DFT results

| formula | system | theory | remark | result |
|---|---|---|---|---|
| gaseous MnCp(CO)(PF3)⁺ | quartet, cation of: carbonyl(cyclopentadienyl)(trifluorophosphine)manganese | r²SCAN-D4//ωB97X-D3(BJ) | a ground state's spin is unsure | ΔE_elec(sextet − quartet) 0.61 eV |
| Sn_Si in the vicinity of the SiO2/Si3N4 heterointerface | 1.2 Å from interface 2 in a-SiO2, coordinated by 1 N and 3 O | DFT-r2SCAN | one site in one model; shallow levels aren't counted | thermodynamically stable charge state with EF at the valence band maximum of amorphous Si3N4 0.00 e; stable charge state at the CBM of amorphous Si3N4 -2 e |